Simulation summary

Q: What does r2SCAN meta-GGA give for the (100) surface of RbRhSnO4 (space group P21/m)?
A: The specific surface energy is 1.15 J/m².

Task: estimate the r2SCAN meta-GGA result for a (100) slab of Ba$_{2}$Ni$_{2}$GaP (space group Cmc2$_{1}$) (no spin).
Answer: specific surface energy 0.51 J/m²

Task: estimate the r2SCAN+rVV10 result for a (10$\bar{1}$0) slab of ordered BeTe$_{0.25}$Se$_{0.75}$ (space group P3m1).
Answer: specific surface energy 0.55 J/m²

Q: What does r2SCAN meta-GGA give for the (102) surface of IrPt3Si2 (space group Pmmm)?
A: The specific surface energy is 1.87 J/m².

Q: What does r2SCAN+rVV10 give for the (110) surface of MgInO(BO3) (space group Pnma)?
A: The specific surface energy is 1.15 J/m².

Q: What does r2SCAN meta-GGA give for a (112) slab of ScNb$_{2}$Os$_{4}$Al (space group P4/mmm)?
A: The specific surface energy is 2.88 J/m².

Task: estimate the r2SCAN meta-GGA result for a (21$\bar{3}$1) slab of Re$_{3}$Ir$_{4}$ (space group P6$_{3}$/m).
Answer: specific surface energy 3.38 J/m²

Q: What does r2SCAN+rVV10 give for a (100) slab of Bi$_{2}$In$_{4}$S$_{9}$ (space group P2$_{1}$/m)?
A: The specific surface energy is 0.49 J/m².

Q: What does r2SCAN meta-GGA give for a (801) slab of Cu$_{4}$Mg$_{4}$NiO$_{9}$ (space group Cm) (remark: may be polar)?
A: The specific surface energy is 1.09 J/m².

Q: What does r2SCAN meta-GGA give for a (130) slab of BaMgO$_{2}$ (space group Cmcm)?
A: The specific surface energy is 0.76 J/m².

Q: What does r2SCAN meta-GGA give for the (221) surface of Ag8CdAl6TcF32 (space group P-1)?
A: The specific surface energy is 0.38 J/m².

Q: What does r2SCAN+rVV10 give for the (313) surface of Rb2In2Te3Se (space group Fmm2)?
A: The specific surface energy is 0.36 J/m².